Task: estimate the HSE03 result for a freestanding sheet of TiSeTe.
Answer: computed bandgap 0.0 eV

Q: What does HSE06@PBE give for GeSi2N4 [P21/m, no. 11]?
A: The computed bandgap is 4.9 eV.

Q: What does HSE03 give for PbTiO2S [Amm2, no. 38]?
A: The computed bandgap is 1.9 eV.

Task: estimate the PBE+D4 result for TlGaP2 [R3m] (on the lattice of TlInP2).
Answer: computed bandgap 0.0 eV

Q: What does HSE06@PBE give for a freestanding sheet of diarsenic tritelluride?
A: The computed bandgap is 1.4 eV.

Q: What does HSE03 give for Sb2Mn2O7 [Fd-3m, no. 227] (remark: not the ground state)?
A: The computed bandgap is 1.0 eV.

Task: estimate the GGA-PBE result for In3GaAl2N6 [P3m1, no. 156].
Answer: computed bandgap 0.3 eV

Q: What does mBJ give for Mg3ZnSe4 [R-3m, no. 166]?
A: The computed bandgap is 2.0 eV.

Task: estimate the r²SCAN result for CuGaCd [Pmmm] (-2.25% biaxial strain in the (001) plane).
Answer: computed bandgap 0.0 eV

Task: estimate the HSE06@PBE result for Zr2S3Se [P3m1, no. 156].
Answer: computed bandgap 1.4 eV

Task: estimate the GGA-PBEsol result for HfTi3O8 [Immm, no. 71].
Answer: computed bandgap 1.9 eV

Q: What does HSE06@PBE give for InAl2PAs2 [Imm2, no. 44]?
A: The computed bandgap is 2.0 eV.

Task: estimate the r²SCAN result for InSnO3Br [Pmmm, no. 47] ((001) in-plane biaxial strain of +2.4%).
Answer: computed bandgap 0.0 eV

Task: estimate the LDA result for Ge9Si [R3m, no. 160] ((10-10) in-plane biaxial strain of +3%, no out-of-plane cell relaxation).
Answer: computed bandgap 0.0 eV

Q: What does GW (G₀W₀@PBE) give for InScN2 [P3m1, no. 156] ((0001) in-plane biaxial strain of +2%, no out-of-plane cell relaxation)?
A: The computed bandgap is 1.9 eV.

Task: estimate the r²SCAN result for MnCuCd2 [P4/mmm, no. 123] ((001) in-plane biaxial strain of +2.4%).
Answer: computed bandgap 0.0 eV